With r2SCAN, we obtain for Si substituting for P (site 2 of 3) in Cu4P3Se4 (P-1) (1 in 12) an a of 6.467 angstrom, a b of 7.092 angstrom, a c-axis lattice parameter of 10.60 angstrom, a ⟨d_NN⟩ (dopant site, 4-fold coordination) of 2.269 angstrom and an atomic volume change ΔΩ/Ω_0 of 0.026 %. Calculations on a carbon atom occupying an oxygen lattice site (C_{O}) (next to 4 Y) in Y2Mo2O7 (I41/amd, no. 141) (on 1 of 28 sublattice sites) with PBEsol yield an a of 7.241 angstrom, a c-axis lattice parameter of 10.27 angstrom, a ⟨d_NN⟩ (dopant site, 4-fold coordination) of 2.196 angstrom and an atomic volume change ΔΩ/Ω_0 of 1.292 %.